First-principles data

| Compound | Space group | Method | Bulk elastic modulus [GPa] |
|---|---|---|---|
| tetragonal LaFe₅P₃ | P4mm | r2SCAN | 100 |
| Cd2Zn5Fe2S10 | Pma2 | r2SCAN+rVV10 | 59 |
| tetragonal Ba₂Mn₂Be₂As₂Te₃ | I4̄m2 | r2SCAN+rVV10 | 51 |
| MoMnCo2B2 | P21/m | r2SCAN | 249 |
| tetragonal Th₁₁Os₁₄Ta₄B₂O₂₀ | P4/mmm | r2SCAN | 234 |
| rhombohedral FeAlW₂O₆F₆ | R3 | r2SCAN+U+rVV10 | 42 |
| tetragonal Ag₂MgSnTe₄ | I4̄2m | r2SCAN+rVV10 | 43 |
| NiAs2O6 | P-31m | r2SCAN+U | 175 |
| MnAlO3(OH) | Pm | r2SCAN+rVV10 | 204 |
| orthorhombic V₁₄Fe₃B₂ | Cmmm | r2SCAN | 172 |
| orthorhombic MnFeF₅ | Pmma | r2SCAN+U | 88 |
| La2FeIrO6 | P21/c | r2SCAN+U | 188 |